Simulation summary

Crystal, System, Functional, Remark, Number of contacts per unit area between film Al and electrode Pt atoms [per nm²], Shortest contact distance between film Al and electrode Pt atoms [Å], Mean interfacial bond length between film Al and electrode Pt [Å], Number of contacts per unit area between film Sc and electrode Pt atoms [per nm²], Shortest contact distance between film Sc and electrode Pt atoms [Å], Mean interfacial bond length between film Sc and electrode Pt [Å]
Pt(111)/wz-Al0.67Sc0.33N(0001)/Pt(111) heterostructure under short-circuit conditions, "8 cation planes thick, ordered alloy with zigzag chains of the rarer cation, fcc Pt strained to fit the film, abrupt single-domain model, with 1 N removed and 1 O added for each outermost cation at its top interface, polarized away from the top interface, at the interface that the polarization points toward", r²SCAN+rVV10, not checked against measurements, 10.9, 2.51, 2.70, 14.5, 2.68, 3.13